First-principles data

formula  symmetry  method  bulk modulus K [GPa]
CaGe2S8Sr3  #5  PET-OMat-S (machine-learned potential)  41
CaMg3Cu3  P63/m  DFT (PBEsol)  42
Ni2InSnBi2  P42/mcm  DFT (PBEsol)  85
AlGaSe3  #36  PET-OMAD-S+D3(BJ) (machine-learned potential)  46
AlAs4GaMgSn  #82  HSE06 hybrid DFT  64
MoN6Nb3Zr2  #38  PET-OMAD-S (machine-learned potential)  276
WRh2Cu  I4/mmm  DFT (PBEsol)  287
Al3In2N8Sc3  #160  SevenNet-0 (machine-learned potential)  213
Pb2SeSnTe2  #156  DFT (PBEsol)  48
IrV3Zr2  #194  DFT (PBEsol)  189
Ga2InLa3Pt3  #38  r2SCAN meta-GGA  89
BaO6SbTa  #149  DFT (PBEsol)  92
CuF6NiSr  #5  MACE-MPA-0 (machine-learned potential)  56
BGaMn  #65  DFT (PBEsol)  183
Ir3SSeTe4  #8  SevenNet-l3i5 (machine-learned potential)  70
BH3Na  #2  PET-OMAD-S (machine-learned potential)  24
HgMg2S4Zn  #156  PET-MAD-S 1.6+D3(BJ) (machine-learned potential)  63
Al2CY6  #225  PET-OMat-S (machine-learned potential)  57
FN2Sr2  #15  PET-MAD-S 1.6 (machine-learned potential)  53
Li3PS4 (lithium thiophosphate)  #121  MACE-MPA-0 (machine-learned potential)  31
Se2Y3  #167  DFT (PBEsol)  71
Al2In2PAsSb2  Amm2  PET-OMat-S (machine-learned potential)  51
Sc3Pd2Al2Ga2  Pm  SevenNet-0 (machine-learned potential)  97
VAl5  P6322  DFT (PBEsol)  110